DFT results

Formula, Space group, Case, Functional, Calculated E_gap [eV]
FeVTa2, P4/mmm, "(110) surface, 8.7 Å film", HSE06, 0.0